DFT results

InAg (P-6m2), (11-20) surface, thickness t = 4.8 Å
functional: PET-MAD-S 1.6 (machine-learned potential)
surface energy: 0.66 J/m2

orthorhombic BaH2, (010) surface, thickness t = 8.2 Å
functional: DFT (PBEsol)
surface energy: 0.52 J/m2